Simulation summary

We ran r²SCAN+rVV10 on MnIn2SeS3 in P1 and found that its elastic stiffness constant C11 is 45.8 GPa, its elastic stiffness constant C12 is 29.6 GPa, its elastic stiffness constant C13 is 29.8 GPa, its elastic stiffness constant C22 is 45.6 GPa, its elastic stiffness constant C23 is 29.5 GPa and its elastic stiffness constant C33 is 51.7 GPa.
When HfCuAl in P-62m is calculated with DFT-r2SCAN, the elastic stiffness constant C11 is 244 GPa, the elastic stiffness constant C12 is 81.0 GPa, the elastic stiffness constant C13 is 102 GPa, the elastic stiffness constant C33 is 216 GPa and the elastic stiffness constant C44 is 117 GPa.
When Y4Au3Ge in Pmm2 is calculated with DFT-r2SCAN, the elastic stiffness constant C44 is 47.9 GPa, the elastic stiffness constant C55 is 13.9 GPa and the elastic stiffness constant C66 is 52.8 GPa.
When ordered CdTe0.8S0.2 in R3m is calculated with r²SCAN+rVV10, the elastic stiffness constant C11 is 67.2 GPa, the elastic stiffness constant C12 is 35.0 GPa, the elastic stiffness constant C13 is 31.9 GPa, the elastic stiffness constant C33 is 73.4 GPa, the elastic stiffness constant C44 is 11.7 GPa and the elastic stiffness constant C14 is -5.7 GPa.
We ran r²SCAN+U on β-vanadium oxysulfate in Pnma and found that its elastic stiffness constant C44 is 26.6 GPa, its elastic stiffness constant C55 is 61.1 GPa and its elastic stiffness constant C66 is 38.6 GPa.
We ran DFT-r2SCAN on LaFe2Al5 in Immm and found that its elastic stiffness constant C11 is 147 GPa, its elastic stiffness constant C12 is 58.3 GPa, its elastic stiffness constant C13 is 36.3 GPa, its elastic stiffness constant C22 is 178 GPa, its elastic stiffness constant C23 is 58.9 GPa and its elastic stiffness constant C33 is 142 GPa.
When K2Fe(SO4)2·2H2O in P-1 is calculated with r²SCAN+U, the elastic stiffness constant C44 is 14.3 GPa, the elastic stiffness constant C55 is 15.7 GPa, the elastic stiffness constant C66 is 22.0 GPa, the elastic stiffness constant C14 is 6.6 GPa, the elastic stiffness constant C15 is -1.1 GPa and the elastic stiffness constant C16 is -9.1 GPa.
We ran DFT-r2SCAN on Hf3Ru4Ga in R-3m and found that its elastic stiffness constant C11 is 338 GPa, its elastic stiffness constant C12 is 138 GPa, its elastic stiffness constant C13 is 156 GPa, its elastic stiffness constant C33 is 336 GPa, its elastic stiffness constant C44 is 99.4 GPa and its elastic stiffness constant C14 is 13.5 GPa.
When Ca2Pt4Ga3Sn in P-4m2 is calculated with DFT-r2SCAN, the elastic stiffness constant C11 is 133 GPa, the elastic stiffness constant C12 is 92.8 GPa, the elastic stiffness constant C13 is 110 GPa, the elastic stiffness constant C33 is 171 GPa, the elastic stiffness constant C44 is 40.6 GPa and the elastic stiffness constant C66 is 35.8 GPa.
We ran DFT-r2SCAN on FeNiCuGe2 in Pmma and found that its elastic stiffness constant C11 is 256 GPa, its elastic stiffness constant C12 is 83.0 GPa, its elastic stiffness constant C13 is 73.9 GPa, its elastic stiffness constant C22 is 254 GPa, its elastic stiffness constant C23 is 89.0 GPa and its elastic stiffness constant C33 is 246 GPa.
When MnHC2O3 in P21/c is calculated with DFT-r2SCAN, the elastic stiffness constant C11 is 76.4 GPa, the elastic stiffness constant C12 is 30.6 GPa, the elastic stiffness constant C13 is 33.0 GPa, the elastic stiffness constant C22 is 115 GPa, the elastic stiffness constant C23 is 42.1 GPa and the elastic stiffness constant C33 is 109 GPa.
When Ni9CuAl2 in P4/mmm is calculated with DFT-r2SCAN, the elastic stiffness constant C11 is 269 GPa, the elastic stiffness constant C12 is 171 GPa, the elastic stiffness constant C13 is 168 GPa, the elastic stiffness constant C33 is 275 GPa, the elastic stiffness constant C44 is 140 GPa and the elastic stiffness constant C66 is 142 GPa.
We ran DFT-r2SCAN on Ca2Rh3PtGe4 in P-4m2 and found that its elastic stiffness constant C11 is 158 GPa, its elastic stiffness constant C12 is 104 GPa, its elastic stiffness constant C13 is 113 GPa, its elastic stiffness constant C33 is 177 GPa, its elastic stiffness constant C44 is 41.7 GPa and its elastic stiffness constant C66 is 42.8 GPa.
When C22H24Eu2O16 in P-1 is calculated with r²SCAN+rVV10, the elastic stiffness constant C45 is 0.2 GPa, the elastic stiffness constant C46 is -1.8 GPa and the elastic stiffness constant C56 is -0.8 GPa.
We ran DFT-r2SCAN on Sc2RhGa2 in C2/m and found that its elastic stiffness constant C46 is 9.5 GPa.
When ScTa2Ru in Immm is calculated with DFT-r2SCAN, the elastic stiffness constant C11 is 311 GPa, the elastic stiffness constant C12 is 136 GPa, the elastic stiffness constant C13 is 113 GPa, the elastic stiffness constant C22 is 267 GPa, the elastic stiffness constant C23 is 110 GPa and the elastic stiffness constant C33 is 270 GPa.